## silicon-I, defect pair of a substitutional As impurity and a substitutional Zn impurity, charge 0, spin 1/2, about Cs symmetry, nucleus: Si with 4 Si at 2.36 to 2.37 Å, 2.36 Å from the atom with the most spin, mean of 2 alike
PBEsol on HSE06 geometries results
remark: the isotropic part lacks core polarization
isotropic ²⁹Si hyperfine coupling a: -7.22 MHz
axial ²⁹Si hyperfine coupling b (A∥ = a + 2b): -4.10 MHz